Calculated properties

Calculations on AlLiSiGeO6 (P2) with DFT (LDA) yield an atomic volume of 13.8 Å3/atom.